surface reaction SiF$_2$CH$_3$_ads → SiFCH$_3$_ads + F_ads on Ti$_5$Si$_3$(0001), Si/Ti termination / rev-vdW-DF2 (remark: the program warned about an electronic state) / r(Si···F) of the scissile bond in the transition structure 2.22 Å / imaginary frequency of the transition state (magnitude, rigid slab) 166 cm^-1 / q$_{Bader}$(ads) at the TS -0.84 e / zero-point vibrational energy correction to the forward reaction barrier -0.03 eV
F atom transfer from adsorbed SiClF$_3$ to the Si-terminated Mo$_5$Si$_3$(110) surface, leaving SiClF$_2$* / rev-vdW-DF2 (remark: DFT didn't follow the whole path) / r(Si···F) of the scissile bond in the transition structure 1.72 Å / imaginary frequency of the transition state (magnitude, rigid slab) 55 cm^-1 / q$_{Bader}$(ads) at the TS -0.40 e / zero-point vibrational energy correction to the forward reaction barrier -0.03 eV
SiFCH3* dissociation to SiCH3* + F* on the CoSi2(110) surface exposing both Co and Si / rev-vdW-DF2 / r(Si···F) of the scissile bond in the transition structure 1.97 Å / imaginary frequency of the transition state (magnitude, rigid slab) 113 cm^-1 / q$_{Bader}$(ads) at the TS -0.31 e / zero-point vibrational energy correction to the forward reaction barrier -0.03 eV